First-principles data

Calculations on gaseous ScCl2(OMe) (name: dichloro(methoxo)scandium) with G0W0@ωB97X-D3(BJ)//ωB97X-D3(BJ) (remark: not checked against measurements) yield a binding energy of the occupied level numbered 1 from the HOMO, degenerate sets counted once of 11.1 eV, a binding energy of the occupied level numbered 2 from the HOMO, degenerate sets counted once of 11.7 eV, a binding energy of the occupied level numbered 3 from the HOMO, degenerate sets counted once of 11.8 eV, a binding energy of the occupied level numbered 4 from the HOMO, degenerate sets counted once of 12.3 eV, a binding energy of the occupied level numbered 5 from the HOMO, degenerate sets counted once of 12.7 eV and a binding energy of the occupied level numbered 6 from the HOMO, degenerate sets counted once of 15.9 eV. With G0W0@ωB97X-D3(BJ)//ωB97X-D3(BJ), we obtain for gaseous NEt2 (name: diethylaminyl radical) (remark: not checked against measurements) a binding energy of the occupied level numbered 1 from the HOMO, degenerate sets counted once of 9.7 eV, a binding energy of the occupied level numbered 2 from the HOMO, degenerate sets counted once of 10.3 eV, a binding energy of the occupied level numbered 3 from the HOMO, degenerate sets counted once of 12.4 eV, a binding energy of the occupied level numbered 4 from the HOMO, degenerate sets counted once of 12.5 eV, a binding energy of the occupied level numbered 5 from the HOMO, degenerate sets counted once of 13.2 eV and a binding energy of the occupied level numbered 6 from the HOMO, degenerate sets counted once of 13.5 eV. With G0W0@ωB97X-D3(BJ)//ωB97X-D3(BJ), we obtain for gaseous HfCl4(NCMe) (name: (acetonitrile)tetrachlorohafnium) (remark: not checked against measurements) a binding energy of the occupied level numbered 1 from the HOMO, degenerate sets counted once of 11.0 eV, a binding energy of the occupied level numbered 2 from the HOMO, degenerate sets counted once of 11.4 eV, a binding energy of the occupied level numbered 3 from the HOMO, degenerate sets counted once of 11.4 eV, a binding energy of the occupied level numbered 4 from the HOMO, degenerate sets counted once of 11.9 eV, a binding energy of the occupied level numbered 5 from the HOMO, degenerate sets counted once of 12.2 eV and a binding energy of the occupied level numbered 6 from the HOMO, degenerate sets counted once of 12.6 eV. With G0W0@ωB97X-D3(BJ)//ωB97X-D3(BJ), we obtain for gaseous InH2(OEt) (name: ethoxodihydridoindium) a binding energy of the occupied level numbered 1 from the HOMO, degenerate sets counted once of 9.8 eV. Calculations on gaseous Si(O)H2 (name: dihydridooxosilicon) with G0W0@ωB97X-D3(BJ)//ωB97X-D3(BJ) yield a binding energy of the occupied level numbered 1 from the HOMO, degenerate sets counted once of 11.1 eV, a binding energy of the occupied level numbered 2 from the HOMO, degenerate sets counted once of 11.8 eV, a binding energy of the occupied level numbered 3 from the HOMO, degenerate sets counted once of 12.9 eV, a binding energy of the occupied level numbered 4 from the HOMO, degenerate sets counted once of 14.4 eV and a binding energy of the occupied level numbered 5 from the HOMO, degenerate sets counted once of 18.1 eV. Calculations on gaseous AlH3(NEtMe2) (name: (ethyldimethylamine)trihydridoaluminium (DMEAA)) with G0W0@ωB97X-D3(BJ)//ωB97X-D3(BJ) yield a binding energy of the occupied level numbered 1 from the HOMO, degenerate sets counted once of 10.0 eV. With G0W0@ωB97X-D3(BJ)//ωB97X-D3(BJ), we obtain for gaseous As(iPr)Cl2 (name: dichloro(isopropyl)arsine) a binding energy of the occupied level numbered 1 from the HOMO, degenerate sets counted once of 9.7 eV, a binding energy of the occupied level numbered 2 from the HOMO, degenerate sets counted once of 11.4 eV, a binding energy of the occupied level numbered 3 from the HOMO, degenerate sets counted once of 11.7 eV, a binding energy of the occupied level numbered 4 from the HOMO, degenerate sets counted once of 12.5 eV, a binding energy of the occupied level numbered 5 from the HOMO, degenerate sets counted once of 12.8 eV and a binding energy of the occupied level numbered 6 from the HOMO, degenerate sets counted once of 13.2 eV. Calculations on gaseous BH2 (name: boron dihydride) with G0W0@ωB97X-D3(BJ)//ωB97X-D3(BJ) (remark: not checked against measurements) yield a binding energy of the occupied level numbered 1 from the HOMO, degenerate sets counted once of 9.1 eV, a binding energy of the occupied level numbered 2 from the HOMO, degenerate sets counted once of 13.8 eV, a binding energy of the occupied level numbered 3 from the HOMO, degenerate sets counted once of 14.2 eV, a binding energy of the occupied level numbered 4 from the HOMO, degenerate sets counted once of 17.2 eV and a binding energy of the occupied level numbered 5 from the HOMO, degenerate sets counted once of 18.0 eV. Calculations on gaseous HfCp(OH)2 (name: (cyclopentadienyl)dihydroxohafnium) with G0W0@ωB97X-D3(BJ)//ωB97X-D3(BJ) (remark: not checked against measurements) yield a binding energy of the occupied level numbered 1 from the HOMO, degenerate sets counted once of 5.8 eV, a binding energy of the occupied level numbered 2 from the HOMO, degenerate sets counted once of 9.0 eV, a binding energy of the occupied level numbered 3 from the HOMO, degenerate sets counted once of 9.1 eV, a binding energy of the occupied level numbered 4 from the HOMO, degenerate sets counted once of 11.3 eV, a binding energy of the occupied level numbered 5 from the HOMO, degenerate sets counted once of 11.6 eV and a binding energy of the occupied level numbered 6 from the HOMO, degenerate sets counted once of 11.9 eV. Calculations on gaseous HfPh(OMe)3 (name: trimethoxo(phenyl)hafnium) with G0W0@ωB97X-D3(BJ)//ωB97X-D3(BJ) (remark: not checked against measurements) yield a binding energy of the occupied level numbered 1 from the HOMO, degenerate sets counted once of 8.7 eV, a binding energy of the occupied level numbered 2 from the HOMO, degenerate sets counted once of 9.2 eV, a binding energy of the occupied level numbered 3 from the HOMO, degenerate sets counted once of 10.2 eV, a binding energy of the occupied level numbered 4 from the HOMO, degenerate sets counted once of 10.7 eV, a binding energy of the occupied level numbered 5 from the HOMO, degenerate sets counted once of 11.2 eV and a binding energy of the occupied level numbered 6 from the HOMO, degenerate sets counted once of 11.6 eV. With G0W0@ωB97X-D3(BJ)//ωB97X-D3(BJ), we obtain for gaseous CFBr2 (name: dibromofluoromethyl radical) (remark: not checked against measurements) a binding energy of the occupied level numbered 1 from the HOMO, degenerate sets counted once of 9.1 eV, a binding energy of the occupied level numbered 2 from the HOMO, degenerate sets counted once of 11.1 eV, a binding energy of the occupied level numbered 3 from the HOMO, degenerate sets counted once of 11.3 eV, a binding energy of the occupied level numbered 4 from the HOMO, degenerate sets counted once of 11.6 eV, a binding energy of the occupied level numbered 5 from the HOMO, degenerate sets counted once of 12.1 eV and a binding energy of the occupied level numbered 6 from the HOMO, degenerate sets counted once of 12.4 eV. Calculations on gaseous SbCl3(NH3) (name: amminetrichloroantimony) with G0W0@ωB97X-D3(BJ)//ωB97X-D3(BJ) yield a binding energy of the occupied level numbered 1 from the HOMO, degenerate sets counted once of 9.9 eV. Calculations on gaseous GaCl(NMe2) (name: chloro(dimethylamido)gallium) with G0W0@ωB97X-D3(BJ)//ωB97X-D3(BJ) (remark: not checked against measurements) yield a binding energy of the occupied level numbered 1 from the HOMO, degenerate sets counted once of 8.6 eV, a binding energy of the occupied level numbered 2 from the HOMO, degenerate sets counted once of 8.8 eV, a binding energy of the occupied level numbered 3 from the HOMO, degenerate sets counted once of 11.5 eV, a binding energy of the occupied level numbered 4 from the HOMO, degenerate sets counted once of 11.6 eV, a binding energy of the occupied level numbered 5 from the HOMO, degenerate sets counted once of 11.8 eV and a binding energy of the occupied level numbered 6 from the HOMO, degenerate sets counted once of 12.3 eV. With G0W0@ωB97X-D3(BJ)//ωB97X-D3(BJ), we obtain for gaseous Se(OH)(OMe) (name: hydroxo(methoxo)selenium) a binding energy of the occupied level numbered 1 from the HOMO, degenerate sets counted once of 8.9 eV, a binding energy of the occupied level numbered 2 from the HOMO, degenerate sets counted once of 11.1 eV, a binding energy of the occupied level numbered 3 from the HOMO, degenerate sets counted once of 11.7 eV, a binding energy of the occupied level numbered 4 from the HOMO, degenerate sets counted once of 13.1 eV, a binding energy of the occupied level numbered 5 from the HOMO, degenerate sets counted once of 13.8 eV and a binding energy of the occupied level numbered 6 from the HOMO, degenerate sets counted once of 15.2 eV. Calculations on gaseous In(vinyl) (name: vinylindium) with G0W0@ωB97X-D3(BJ)//ωB97X-D3(BJ) yield a binding energy of the occupied level numbered 1 from the HOMO, degenerate sets counted once of 7.8 eV. With G0W0@ωB97X-D3(BJ)//ωB97X-D3(BJ), we obtain for gaseous Zr(O)H2 (name: dihydridooxozirconium) (remark: not checked against measurements) a binding energy of the occupied level numbered 1 from the HOMO, degenerate sets counted once of 10.2 eV, a binding energy of the occupied level numbered 2 from the HOMO, degenerate sets counted once of 10.8 eV, a binding energy of the occupied level numbered 3 from the HOMO, degenerate sets counted once of 11.7 eV, a binding energy of the occupied level numbered 4 from the HOMO, degenerate sets counted once of 11.9 eV, a binding energy of the occupied level numbered 5 from the HOMO, degenerate sets counted once of 26.2 eV and a binding energy of the occupied level numbered 6 from the HOMO, degenerate sets counted once of 37.6 eV.